Simulation summary

r²SCAN+rVV10 gives MgAs₄(100) [P4₁2₁2]/Ba₂TiO₄(101̄) [P2₁/c] a work of separation per unit area of 0.80 J/m², a closest atomic contact across the interface of 1.86 Å and an interfacial dipole energy of 1.22 eV.
r²SCAN with HSE06 band edges gives YAs on AlGaN2(0001) (remark: this method failed its lab check) an electron injection barrier of 1.21 eV and a hole injection barrier of 2.98 eV.
r²SCAN+rVV10 gives YH₂(111) [Fm3̄m]/TaN(100) [Fm3̄m] a work of separation per unit area of 2.18 J/m², a closest atomic contact across the interface of 1.90 Å and a work function of YH₂ minus that of TaN of -0.14 eV.
DFT-r2SCAN predicts that amorphous Ta₀.₉Si₀.₁O₂.₄₅ on a GaN substrate (remark: a learned potential made the glass) has an insulator density of 6.318 g/cm³ and an insulator's high-frequency relative permittivity ε_∞ of 3.670.
r²SCAN+rVV10 with HSE06 band edges predicts that P-3m1 SiTe2(01-11) on Pm-3m SrTiO3(100) (remark: this method failed a lab check: a barrier's change between two metals on one substrate) has an electron injection barrier of 0.92 eV and a hole injection barrier of 2.41 eV.
DFT-r2SCAN gives a Mo₂C contact on Cd₂SeTe(001) an energy per unit interface area of 1.98 J/m².
r²SCAN+rVV10 predicts that NbSb₂(201̄) [C2/m]/TbHg(100) [Pm3̄m] has a work of separation per unit area of 2.90 J/m², a closest atomic contact across the interface of 2.94 Å and a work function of NbSb₂ minus that of TbHg of 1.43 eV.
DFT-r2SCAN predicts that a Ni contact on ZnO(101̄0) has an energy per unit interface area of 2.00 J/m².
r²SCAN+rVV10 with HSE06 band edges predicts that LaGa₂(0001) [P6/mmm] on top of YScO₃(110) [Pnma] (remark: this method failed a lab check: a barrier's change between two metals on one substrate) has an electron injection barrier of 2.10 eV and a hole injection barrier of 4.20 eV.
r²SCAN+rVV10 with HSE06 band edges predicts that CuSe₂(010) [Pnnm] on top of Al₂O₃(011̄2) [R3̄c] (remark: this method failed a lab check: a barrier's change between two metals on one substrate) has an electron injection barrier of 5.43 eV and a hole injection barrier of 2.77 eV.
DFT-r2SCAN gives a ZrRh₃ contact on Ga₂AsSb(001) an energy per unit interface area of 0.24 J/m².
r²SCAN+rVV10 predicts that HfO₂(100) [P4₂/nmc] (distorted by relaxation)/Ag(110) [Fm3̄m] (remark: this method missed its lab check) has an out-of-plane static permittivity of the film's bulk crystal of 89.9 and an ion-clamped dielectric constant of the film's bulk crystal perpendicular to the film plane of 4.92.